Calculated properties

| Compound | System | Theory | Remark | O 1s binding energy shift without final-state effects, relative to the O average in the defect-free film [eV] | ΔEB(O 1s, initial state) with respect to the same site in the defect-free cell [eV] |
|---|---|---|---|---|---|
| amorphous In-Ga-Zn oxide (In:Ga:Zn = 1:1:2) | O atom (of a hydroxyl; neighbours Zn at 1.96 Å (which has 3 O), Zn at 1.96 Å (4 O), In at 2.44 Å (6 O); H at 0.997 Å; 1.0 Å from the defect) at an O vacancy holding two H (charge +2; as one H on metal and a hydroxyl; the missing O was bonded to 1 In and 3 Zn; nearest metals Zn at 2.0 Å, Zn at 2.0 Å, In at 2.1 Å, Zn at 2.4 Å and Zn at 3.6 Å) | r2SCAN | not checked against measurements; a learned potential made the glass; without the cell's charged background, about 0.2 eV higher per unit of positive charge; with the core hole its sign may differ | 1.33 | 1.31 |